Computed values

Q: What does optB88-vdW give for Cd<sub>3</sub>Ca<sub>2</sub>SrSe<sub>6</sub> (space group C2) (remark: doubtful: it includes the strain energy of another functional's geometry)?
A: The E<sub>mix</sub> (ref. SrCa<sub>5</sub>Se<sub>6</sub> and SrCd<sub>5</sub>Se<sub>6</sub>, both C2/m) is 21.00 meV/atom.